| crystal | symmetry | system | method | mean interatomic distance between ruthenium and its 8 nearest neighbouring atoms [angstrom] |
|---|---|---|---|---|
| orthorhombic Cr2Ru3Rh3Zn4 | Pmmm, orthorhombic | superlattice period 2 + 2 | DFT-PBEsol | 2.560 |